Calculated properties

Q: What does r2SCAN give for tetragonal CaZn2Ge2 [I4/mmm]?
A: The highest zone-centre vibrational wavenumber excluding the longitudinal-optical (LO) shift is 254 1/cm and the lowest optical phonon frequency is -62 1/cm.

Task: estimate the r2SCAN result for tetragonal GaAsO4 [I-4].
Answer: highest zone-centre vibrational wavenumber excluding the longitudinal-optical (LO) shift 921 1/cm, wavenumber of the most intense Raman band in the 120–400 cm⁻¹ region 399 1/cm, Raman efficiency of the most intense line between 120 and 400 cm⁻¹ 198.2 10⁻⁹ per cm and steradian, total Raman efficiency S_tot in the 120–400 cm⁻¹ window without LO lines 241.0 10⁻⁹ per cm and steradian and Raman area ratio A_peak/A_total (strongest peak within 120–400 cm⁻¹ over full spectrum) 62 %

Q: What does r2SCAN give for hexagonal ScRh3B2 [P6/mmm]?
A: The highest zone-centre vibrational wavenumber excluding the longitudinal-optical (LO) shift is 637 1/cm and the lowest optical phonon frequency is -26 1/cm.

Task: estimate the r²SCAN+rVV10 result for rhombohedral LiSbF6 [R-3].
Answer: highest zone-centre vibrational wavenumber excluding the longitudinal-optical (LO) shift 644 1/cm, wavenumber of the most intense Raman band in the 120–400 cm⁻¹ region 293 1/cm, Raman efficiency of the most intense line between 120 and 400 cm⁻¹ 17.7 10⁻⁹ per cm and steradian, total Raman efficiency S_tot in the 120–400 cm⁻¹ window without LO lines 34.7 10⁻⁹ per cm and steradian and Raman area ratio A_peak/A_total (strongest peak within 120–400 cm⁻¹ over full spectrum) 15 %